| compound | space group | case | theory | volume [Å³/atom] |
|---|---|---|---|---|
| In3Al4P4As3 | R3m | - | PBEsol | 23.5 |
| CoPdGe2Si2 | R-3m | - | r2SCAN | 15.2 |
| Ga3Al2N3P2 | R3m | - | PET-OMat-S (machine-learned potential) | 14.7 |
| ordered In0.25Ga0.75As0.5Sb0.5 | R3m | +3% isotropic strain within the (11-20) plane | PBEsol | 28.0 |
| MgAg2SiSe4 | I-42m | - | SCAN | 24.9 |
| In2SnBi2 | C2/m | - | rev-vdW-DF2 | 31.0 |
| WPt4 | I4/m | - | PET-OMat-S (machine-learned potential) | 15.5 |
| GaAlO3 | R3m | P = 1 GPa | PBEsol+D3 | 10.0 |
| MgB2C2 | Pnnm | at 15 GPa | PBEsol | 8.2 |
| Nb4W3Mo2 | P-3m1 | - | HISS | 16.4 |
| shandite-type Ni3In2Se2 | - | -0.75% isotropic strain within the (11-20) plane | PET-OMAD-S (machine-learned potential) | 16.4 |
| NiZrF6 | Fm-3m | +0.75% isotropic strain within the (001) plane | HSE06 | 16.3 |